Computed values

[PET-OMat-S (machine-learned potential)] Mg4Sn3 [Immm], at 0.5 GPa: atomic volume = 24 Å^3/atom
[DFT (r2SCAN)] MoCoPd2 [P4/mmm] (remark: doubtful): atomic volume = 14 Å^3/atom